PBEsol ΔSCF on r2SCAN+rVV10 geometries gives a surface Hf atom (bonded to 6 O, and to O of the adsorbate; 1.8 Å below the adsorbate-free surface's top heavy atom; one of 2 alike) beside reacted MeSO3H (split into CH3O3S (on Hf) and H (on O)) on hydroxylated m-HfO2(-111) slab with 2.3 singly coordinated and 2.3 bridge-bonded OH groups per nm² of surface (surface concentration Γ = 0.76 nm⁻²) (remark: its lab check passed, but had no case like this; other products may be lower; less sure for a transition metal in a compound) a Hf 4f7/2 binding energy shift relative to the substrate peak of 0.13 eV. HSE06 ΔSCF on r2SCAN+rVV10 geometries predicts that a Hf atom (in C2H8AlHfO3; bonded to 3 O, and to 2 O of the surface) of the adsorbed product of the step Hf-O-H* + AlMe3 → Hf-O-AlMe2* + CH4 (earlier: HfCl4 binds at O-H and loses Cl as HCl, then H2O replaces the grafted group's Cl with OH, releasing HCl (three times)) on α-cristobalite SiO2(101) surface with 4.9 single silanol groups per nm² (surface concentration Γ = 0.61 nm⁻²) (remark: not checked against measurements; the product may have lower forms; less sure for a transition metal in a compound) has a XPS chemical shift of Hf 4f7/2 vs. Hf bonded to 4 Cl in HfCl4(g) of -1.33 eV.